DFT results

Within HSE06-D3//r²SCAN+rVV10, N2 adsorbed on Si(100)-(2×1), with one F on each dimer atom (coverage 0.85 per nm², intact) (remark: not checked against measurements) is found to have an electronic adsorption energy ΔE<sub>ads</sub>, exothermic negative of -0.16 eV.
Within PBEsol, the Ga solute atom at the (100) surface of Cu [Fm-3m] (unreconstructed, with the step along [011], on the vicinal (9 -1 1) surface with terraces 11.4 Å wide, one Ga per 7.6 Å of step, with Ga in place of a top-layer Cu atom in the terrace's middle) (remark: converged only to about 0.04 eV) is found to have a work-function shift Δφ with respect to the clean surface of -0.02 eV.
A Ga atom (neighbours O at 1.87, 1.91, 1.98 and 2.00 Å; H at 1.68 Å; nearest metal Ga at 2.88 Å; 1.68 Å from the defect) at an O vacancy holding one H (charge +1; as H on metal; the missing O was bonded to 2 Ga and 1 Zn; nearest metals Ga at 1.7 Å, Zn at 1.8 Å, Ga at 3.0 Å, Zn at 3.3 Å and Ga at 3.5 Å) in amorphous Ga-Zn oxide (Ga:Zn = 2:1) was studied in LAK on r²SCAN geometries (remark: such values missed their lab check; a learned potential made the glass), where its ⁷¹Ga quadrupole coupling constant (C_Q) equals -8.6 MHz and its EFG asymmetry parameter η equals 0.68.
Cl/Ir(100) with 13.6 Cl atoms nm⁻² adsorbed on the originally clean surface (1.18 nm² cell) was studied in rev-vdW-DF2//r²SCAN+rVV10 (remark: a rebuilt layer, which a real surface needn't reach; r2SCAN+rVV10 missed its lab check on level shifts), where its surface work function equals 6.48 eV and its work function change relative to the unmodified surface equals 0.68 eV.
Within r2SCAN, an O atom (bonded to 2 Ga and 2 Zn; 3.36 Å from the defect) at an O vacancy (charge +2; the missing O was bonded to 1 Ga and 3 Zn; nearest metals Zn at 2.0 Å, Zn at 2.0 Å, Ga at 2.2 Å, Zn at 2.8 Å and Ga at 3.0 Å) in amorphous In-Ga-Zn oxide (In:Ga:Zn = 1:3:6) (remark: such values missed their lab check; a learned potential made the glass; includes a lasting rearrangement of the glass) is found to have a ¹⁷O quadrupole coupling C_Q (eQV_zz/h) of -2.71 MHz and an EFG asymmetry parameter η of 0.78.
Pt replacing Ge (Pt<sub>Ge</sub>) in rutile GeO<sub>2</sub> (charge 0) was studied in r2SCAN (remark: such values missed their lab check), where its initial-state O 1s core-level binding energy shift relative to the pristine crystal, averaged over 4 atoms at 2.0 Å from the defect center (lower value of 2 inequivalent site types at that distance) equals 0.21 eV, its O 1s BE(defective) − BE(pristine), initial state only, 2-atom mean for the higher-valued of 2 kinds of site at 2.0 Å from the defect centre equals 0.35 eV, its ΔE<sub>B</sub>(Ge 2p) relative to the perfect crystal (initial state, mean of 2 atoms 2.9 Å from the defect centre) equals -0.13 eV, its ΔE<sub>B</sub>(O 1s) relative to the perfect crystal (initial state, mean of 4 atoms 3.3 Å from the defect centre) equals 0.03 eV and its ΔE<sub>B</sub>(Ge 2p) relative to the perfect crystal (initial state, mean of 3 atoms 3.4 Å from the defect centre) equals -0.02 eV.
Within r2SCAN, S replacing O adjacent to F replacing O (S<sub>O</sub>–F<sub>O</sub>) in monoclinic HfO<sub>2</sub> (charge -1, on the O site with 3 Hf at 2.04 to 2.14 Å, atom: S with 4 Hf at 2.36 to 2.68 Å, 5 O at 2.56 to 2.99 Å and 1 F at 2.65 Å, part of the defect) is found to have a ground-state Bader charge of S of -1.24 e.
Within r2SCAN, vacancy-mediated Zr diffusion in NbN [P-6m2] (on Nb's site, paired with a vacancy of Nb) (remark: this method missed its lab check) is found to have an activation energy for diffusion with a frozen-in vacancy concentration of 2.70 eV.
An O atom (bonded to 4 In; 3.40 Å from the defect) at an O vacancy holding one H (charge +1; as H on metal; the missing O was bonded to 4 In; nearest metals In at 2.1 Å, In at 2.2 Å, In at 2.2 Å, In at 2.4 Å and In at 3.8 Å) in amorphous In-Zn oxide (In:Zn = 5:1) was studied in HSE06 on r²SCAN geometries (remark: such values missed their lab check; a learned potential made the glass; includes a lasting rearrangement of the glass), where its ¹⁷O quadrupole coupling C_Q (eQV_zz/h) equals 2.63 MHz.
Within RPBE//r²SCAN+rVV10, the etch step (*Si)SiF3 + *Ge-F → *Si-*Ge + SiF4(g), where the two that stay were already bonded before the step (SiF4 leaving, with a neighbour's F; once the site has reacted with 2 F2) on F-terminated Si<sub>0.5</sub>Ge<sub>0.5</sub>(100)-(2×1) with one F per dimer atom (at the Si that starts bonded to F at 1.56, F at 1.58, F at 1.60 and Si at 2.33 Å, whose 2.33 Å bond breaks, 1.22 nm² cell) (remark: r2SCAN+rVV10 missed its lab check on desorption; may include the relief of strain in an etched pit; one random arrangement of the alloy) is found to have a reaction energy for infinitely separated products of -1.28 eV.
Within transition-state theory on r²SCAN+rVV10, the reaction Si4H10(g) → Si2H5* + Si2H5* (dissociative adsorption; the two halves go to facing atoms of two dimer rows) at whichever two nearby dimer atoms give the lowest path (bare Ge and bare Ge) on clean Ge(001)-(2×1) surface (2.56 nm² cell) (remark: this method missed its lab check on barriers; a lower path may exist) is found to have a base-10 logarithm of the rate constant (s⁻¹) at 300 °C, with the adsorbed state as the initial state of 5.1, a base-10 logarithm of the rate constant (s⁻¹) at 400 °C, with the adsorbed state as the initial state of 6.3 and a base-10 logarithm of the rate constant (s⁻¹) at 500 °C, with the adsorbed state as the initial state of 7.1.
the reactant complex (RC) for the abstraction CoH(PF<sub>3</sub>)<sub>4</sub>(g) + H(g) → Co(PF<sub>3</sub>)<sub>4</sub>(g) + H<sub>2</sub>(g) (doublet) was studied in ωB97X-D3(BJ) (ωB97X-V for some structures), where its entropy relative to the separated reactants at 298 K and 1 bar equals -56.7 J/(mol K).
Within optB88-vdW//rev-vdW-DF2, the TaI<sub>5</sub> adsorbate on the Si termination of TaSi<sub>2</sub>(10-12) with an existing CH<sub>3</sub> adlayer (6.5 CH<sub>3</sub> nm⁻²) (1.53 nm² cell) (remark: the same calculation in rev-vdW-DF2 missed its lab check on clean surfaces; the surface itself rearranges; an adsorbed state may be short-lived; the clean surface was searched harder than the layer; it binds differently on the clean surface) is found to have a ΔE<sub>ads</sub> relative to the clean surface (positive = weaker adsorption) of 1.43 eV.
An O atom (bonded to 1 In and 2 Ga; 3.23 Å from the defect) at an O vacancy (charge +2; the missing O was bonded to 3 Ga; nearest metals Ga at 1.8 Å, Ga at 2.0 Å, Ga at 2.3 Å, Ga at 2.5 Å and Ga at 3.2 Å) in amorphous In-Ga oxide (In:Ga = 1:5) was studied in LAK on r²SCAN geometries (remark: such values missed their lab check; a learned potential made the glass; includes a lasting rearrangement of the glass), where its ¹⁷O quadrupole coupling C_Q (eQV_zz/h) equals 5.12 MHz.
Within r2SCAN, an O atom (bonded to 1 Ga and 3 Zn; 3.24 Å from the defect) at an O vacancy (charge 0; the missing O was bonded to 4 Zn; nearest metals Zn at 1.6 Å, Zn at 1.7 Å, Zn at 1.8 Å, Zn at 1.8 Å and Ga at 3.5 Å) in In-Ga-Zn oxide (amorphous, 1:1:4 metal atomic ratio) (remark: such values missed their lab check; a learned potential made the glass) is found to have a ¹⁷O quadrupole coupling C_Q (eQV_zz/h) of 3.03 MHz and an EFG asymmetry parameter η of 0.62.
Within rev-vdW-DF2, the reaction Ti(N(CH3)2)2Cl2* → Ti(N(CH3)2)Cl2* + N(CH3)2* on Al-terminated γ-TiAl(110) precovered with 3.7 CH3CH(CH2)CH3 per nm² (1.37 nm² cell) (remark: this method missed its lab check on clean surfaces' barriers; the surface itself rearranges; the layer rearranges into a higher form than its reference, and a lower one may exist; may include a further rebuilding of the surface; it binds differently on the clean surface) is found to have a TS energy shift, covered minus clean surface, gas-referenced of 3.24 eV.
antipolar orthorhombic (Pbca) ZrO2 with Ga on 6.25% of the cation sites and compensating vacancies on 1.56% of the O sites (clamped to the polar phase's (001) plane at -1% biaxial strain, in its own lowest orientation, one quasi-random Zr30Ga2O63 cell) was studied in r²SCAN+rVV10, where its volume per cation site equals 33.22 Å^3 and its σ<sub>in</sub>-plane, mean (+ tensile, − compressive) equals -2.4 GPa.
Within optB86b-vdW on r²SCAN geometries, Rh on Ta's site in TaN [P-62m] (the lowest of the inequivalent sites) (remark: not checked against measurements; may not be converged with the cell's size) is found to have a dissolution energy of Rh with elemental bulk Rh and Ta as reference states of 3.30 eV.
Within r²SCAN+rVV10, two-layer CdI<sub>2</sub> in antiparallel alignment with one layer translated half the way from AbC AcB to AbC BaC stacking (sites lettered from the bottom, anions in capitals) (remark: not checked against measurements) is found to have a relative stacking energy (AbC AcB set to zero) of 15.95 meV per unit cell and a van der Waals gap (distance between facing atomic planes) of 3.629 Å.
Within HSE06, a Si vacancy near the interface of SiO2 on the polar faces of 4H-SiC (model 3) (3.2 Å into the 4H-SiC from interface 1, the Si face, (0001), of 4H-SiC against SiO2, at a site bonded to 4 C) (remark: one site in one model) is found to have a total spin magnetization in charge state -3 of 1 μB, a closest C–C distance across the vacancy at charge -3 of 3.32 Å and a largest atomic Hirshfeld spin population, on C, charge state -3 of 0.53 μB.
A N vacancy defect adjacent to C replacing N (Vac<sub>N</sub>–C<sub>N</sub>) in β-Si<sub>3</sub>N<sub>4</sub> (on the N site with 3 Si neighbours at a mean 1.74 Å and the N site with 3 Si neighbours at a mean 1.74 Å, net spin 0 μB at charge -2 and 1 μB at charge -3) was studied in HISS (remark: the pair isn't bound at some charges; such values missed their lab check), where its vertical optical ionization energy, electron to the conduction band, initial charge state -3 equals 1.36 eV and its vertical emission energy for radiative capture of a hole by the defect in charge state -3 equals 5.27 eV.
Zn substituting for Ni in amorphous Ni<sub>55</sub>W<sub>45</sub> (mean over sites) was studied in RPBE on r²SCAN geometries (remark: the same calculation in r2SCAN missed its lab check; a learned potential made the glass; some hops end in hardly any well; only 1 site gave a value; sites were chosen for an easy hop of the host's atom), where its Q − Q<sub>self</sub> for the vacancy hop, with Ni as the self-diffusing atom (barrier difference less binding) equals 0.09 eV.
Within LAK on r²SCAN geometries, an O atom (bonded to 4 Zn at 1.92 to 2.06 Å) in In-Ga-Zn oxide (amorphous, 1:1:2 metal atomic ratio) (defect-free, quenched sample 8) (remark: such values missed their lab check; a learned potential made the glass) is found to have a ¹⁷O quadrupole coupling C_Q (eQV_zz/h) of -2.46 MHz.
Within r2SCAN, Be on Ga's site in CuAu-I ordered InGaAs2 [P-4m2] (In and Ga in alternate (001) planes (the real alloy is mostly random), charge -1, D2d symmetry, atom: the defect's Be, with 4 As as neighbours) is found to have a maximum eigenvalue of the atom's 3×3 on-site Hessian block (all other atoms frozen) of 5.70 eV/Å², an on-site force constant along the intermediate principal axis (all other atoms fixed) of 5.69 eV/Å² and a lowest eigenvalue of the single-atom Hessian (all other atoms frozen) of 5.58 eV/Å².